Simulation summary

Crystal & Space group & Case & Theory & Remark & Result \\
\hline
Pd$_{5}$NiGeSi$_{2}$(010) slab & Amm2 & 11.3 Å thick film & r²SCAN & - & average nearest-neighbor distance ⟨d$_{NN}$⟩ 2.371 Å; film thickness measured between the outermost atomic centers 9.607 Å; shortest nearest-neighbor distance 2.280 Å \\
BaY$_{2}$NiO$_{5}$ (barium yttrium nickel oxide) & Immm & (100) facet, 3.7 Å thick film & HSE & not the ground state & average nearest-neighbor distance ⟨d$_{NN}$⟩ 2.169 Å; film thickness measured between the outermost atomic centers 2.631 Å; shortest nearest-neighbor distance 2.048 Å \\
Mo$_{2}$CrRuN$_{4}$ (molybdenum chromium ruthenium nitride) & P-3m1 & (10-10) facet, 4.9 Å thick film & GGA-PBEsol & - & average nearest-neighbor distance ⟨d$_{NN}$⟩ 2.011 Å; film thickness measured between the outermost atomic centers 3.983 Å; shortest nearest-neighbor distance 1.945 Å \\
Sn$_{4}$PtS$_{3}$Se$_{7}$ & Cm & isolated sheet, 2-layer & r2SCAN+rVV10 & - & average nearest-neighbor distance ⟨d$_{NN}$⟩ 2.577 Å; thickness between the outermost atoms 9.339 Å; average spacing between adjacent layers 6.080 Å \\
TaWC2 & - & (11-20) film, about 7 Å thick, with Mo for the outermost Ta & GGA-PBEsol & - & average nearest-neighbor distance ⟨d$_{NN}$⟩ 2.100 Å; thickness between the outermost atoms 5.683 Å; minimum distance d$_{min}$ from a substitution site to any atom in the rest of the slab 1.992 Å \\
intermetallic SrPdGa$_{2}$(11-20) slab & R-3m & 8.6 Å thick film & r²SCAN & - & average nearest-neighbor distance ⟨d$_{NN}$⟩ 2.696 Å; film thickness measured between the outermost atomic centers 6.964 Å; shortest nearest-neighbor distance 2.489 Å \\
CaNi2In2 & C2/m & (001) surface, 9.7 Å film & r²SCAN & - & average nearest-neighbor distance ⟨d$_{NN}$⟩ 2.551 Å; film thickness measured between the outermost atomic centers 8.900 Å; shortest nearest-neighbor distance 2.393 Å \\
ScZr$_{4}$N$_{5}$ (scandium zirconium nitride) & I4/m & (110) facet, 5.1 Å thick film & r²SCAN & - & average nearest-neighbor distance ⟨d$_{NN}$⟩ 2.142 Å; film thickness measured between the outermost atomic centers 4.013 Å; shortest nearest-neighbor distance 2.117 Å \\
VMnCoSi (vanadium manganese cobalt silicide) & F-43m & (110) facet, 7.9 Å thick film & GGA-PBEsol & - & average nearest-neighbor distance ⟨d$_{NN}$⟩ 2.338 Å; film thickness measured between the outermost atomic centers 6.045 Å; shortest nearest-neighbor distance 2.254 Å \\
Ti$_{4}$AlSb (titanium aluminum antimonide) & C2/m & (110) facet, 6.8 Å thick film & r²SCAN & - & average nearest-neighbor distance ⟨d$_{NN}$⟩ 2.631 Å; film thickness measured between the outermost atomic centers 4.861 Å; shortest nearest-neighbor distance 2.546 Å \\
Pd$_{3}$In$_{2}$Sb (palladium indium antimonide) & Cmcm & (100) facet, 12.2 Å thick film & r²SCAN & - & average nearest-neighbor distance ⟨d$_{NN}$⟩ 2.686 Å; film thickness measured between the outermost atomic centers 10.12 Å; shortest nearest-neighbor distance 2.637 Å \\
intermetallic Ba$_{2}$Mg$_{2}$Ga(001) slab & C2/c & 11.2 Å thick film & r²SCAN & - & average nearest-neighbor distance ⟨d$_{NN}$⟩ 3.028 Å; film thickness measured between the outermost atomic centers 10.12 Å; shortest nearest-neighbor distance 2.661 Å \\
Ag$_{2}$MnCr$_{2}$S$_{6}$ (silver manganese chromium sulfide) & C2/m & (010) facet, 15.4 Å thick film & r²SCAN & - & average nearest-neighbor distance ⟨d$_{NN}$⟩ 2.345 Å; film thickness measured between the outermost atomic centers 13.93 Å; shortest nearest-neighbor distance 2.258 Å \\
Rb$_{2}$ReBr$_{6}$ (rubidium rhenium bromide) & Fm-3m & (110) facet, 11.1 Å thick film & HSE & not the ground state & average nearest-neighbor distance ⟨d$_{NN}$⟩ 2.758 Å; film thickness measured between the outermost atomic centers 11.01 Å; shortest nearest-neighbor distance 2.491 Å \\
intermetallic Co$_{2}$NiAg(100) slab & I4/mmm & 3.6 Å thick film & GGA-PBEsol & - & average nearest-neighbor distance ⟨d$_{NN}$⟩ 2.366 Å; film thickness measured between the outermost atomic centers 2.958 Å; shortest nearest-neighbor distance 2.273 Å \\
intermetallic WRu$_{2}$Zn(110) slab & Fm-3m & 4.3 Å thick film & r²SCAN & - & average nearest-neighbor distance ⟨d$_{NN}$⟩ 2.471 Å; film thickness measured between the outermost atomic centers 2.725 Å; shortest nearest-neighbor distance 2.401 Å \\